{"formula": "NaMn2MoF8", "sg": "Cmmm", "xc": "r2SCAN+U shifted to the HSE06 gap", "refractive index at 589 nm (along a)": 1.51, "refractive index at 589 nm (along b)": 1.53, "refractive index at 589 nm (along c)": 1.54}
{"formula": "Mn2Co2Ir2AlSi", "sg": "P-4m2", "xc": "DFT (r2SCAN)", "quadrupole coupling size (Al) [MHz]": 0.464, "highest NQR line (Al) [MHz]": 0.139, "field gradient Vzz (Si) [×10²¹ V/m²]": 0.15, "field gradient's asymmetry (Si)": 0.00}
{"formula": "WMnRh2", "sg": "P4/mmm", "xc": "DFT (r2SCAN)", "volume [Å³/atom]": 14}
{"formula": "Ra4PbO5", "sg": "I4", "xc": "hybrid DFT (HSE06)", "computed band gap [eV]": 3.5}
{"formula": "KFePdO4", "sg": "P2/m", "xc": "r2SCAN+U", "gap slope with pressure [meV/GPa]": -5.3, "computed gap slope with log volume [eV]": 0.40, "computed least direct gap slope with log volume [eV]": 0.52, "log moment slope with log volume": 0.01, "hydrostatic bulk modulus [GPa]": 74.5}
{"formula": "KNi(SeO4)2", "sg": "P-1", "xc": "r2SCAN+U", "bulk modulus [GPa]": 34}
{"formula": "RbSrBeBr5", "sg": "C2/c", "xc": "r2SCAN+rVV10", "mean electron mass [m_e]": 0.40}
{"formula": "LiSiBO4", "sg": "I-4", "xc": "DFT (r2SCAN)", "bulk modulus [GPa]": 102}
{"formula": "C6H16ClN", "sg": "P31c", "xc": "r2SCAN+rVV10", "shear modulus [GPa]": 3.5, "Young's modulus [GPa]": 9.7, "Poisson ratio": 0.37, "density [g/cm³]": 1.15, "hydrostatic bulk modulus [GPa]": 12.8, "universal anisotropy index": 17}
{"formula": "MgZrZnIn", "sg": "Pmmm", "xc": "DFT (r2SCAN)", "states at the Fermi level per eV per atom of its element (Zr 4d)": 1.00, "states at the Fermi level per eV per atom of its element (Zn 3d)": 0.009, "states at the Fermi level per eV per atom of its element (In 5s)": 0.004, "states at the Fermi level per eV per atom of its element (In 5p)": 0.16}
{"formula": "La3In3Al2", "sg": "Cmcm", "xc": "DFT (r2SCAN)", "electrons per atom (filled shells, In 5p)": 2.1, "band centre from the Fermi level (filled shells, In 5p) [eV]": -2.17, "electrons per atom (filled shells, Al 3p)": 2.1, "band centre from the Fermi level (filled shells, Al 3p) [eV]": -2.53}
{"formula": "Na2DyMoO4(PO4)", "sg": "Ibca", "xc": "r2SCAN shifted to the HSE06 gap", "remark": "4f levels left out", "onset of direct absorption at 1 per μm [eV]": 5.78, "computed onset above band gap [eV]": 0.03, "onset of direct absorption at 10 per μm [eV]": 6.04, "direct absorption at 589 nm [per μm]": 0.00, "efficiency of an ideal solar cell 0.5 μm thick by direct absorption [%]": 0.0}